DFT results

With r2SCAN meta-GGA, we obtain for ZnGa2SnO6 (space group R3) (no spin) a ρ_calc of 6.67 g cm⁻³ and a cohesive energy E_c of 4.63 eV/atom.
With r2SCAN meta-GGA, we obtain for Li2BaI4 (space group I422) a B_0 of 19 GPa.
Calculations on ZrTiVO6 (space group C2) with r2SCAN+U yield a volume of 11.0 Å³ per atom.
With r2SCAN+rVV10, we obtain for the KNbMoO6(110) surface (space group Cc) (remark: may be polar) a surface energy of 0.88 J/m^2.